Calculated properties

Compound; Space group; Method; Result
AgInMg2Se4; I-42m, No. 121; M06-SX; calculated energy band gap 2.38 eV
PtTiY; P4/nmm, No. 129; r2SCAN meta-GGA; "calculated density 8.527 g/cc; avg. NN distance rNN 2.680 Å; lattice parameter a 4.426 Å; unit-cell parameter c 6.597 Å; average Ti-site bond length (4 nearest neighbors) 2.574 Å"